Simulation summary

pristine Co(0001), surface Co atom (bonded to 9 Co, and to O of the adsorbate; 0.1 Å above the adsorbate-free surface's top heavy atom) beside the adsorbed product of the step OMe* → H2C=O* + H* (earlier: OMe is adsorbed alone), coverage 1.19 per nm² / r2SCAN+rVV10 (remark: the product may have lower forms) / shortest bond length Co-Co 2.42 Å / longest bond length Co-Co 2.56 Å / bond length Co-O (to the adsorbate) 1.99 Å